Calculated properties

We ran transition-state theory on rev-vdW-DF2//r²SCAN+rVV10 (no better than guessing on published processes) on the initial uptake of tricarbonyl(trimethylenemethane)ruthenium after the inhibitor (dimethylamino)trimethylsilane (100 Pa; a layer with a one-molecule gap in each cell wherever it stays) on TiN(111), with a full layer of F in the places of the next N versus amorphous SiO2 with 4.1 OH per nm² (p_precursor = 10 Pa) (remark: this method missed its lab check on sticking probabilities; first steps on ideal surfaces, not a film's selectivity; one patch of a glass that a learned potential made; the reference surface relaxed to a lower form; the slab has a lower form; this approach missed its lab check on selectivity; uptake on F-covered TiN may be too high; uptake on SiO2 is rough) and found that its log10 of the uptake rate on F-covered TiN over that on SiO2 (150 °C) is -2.7.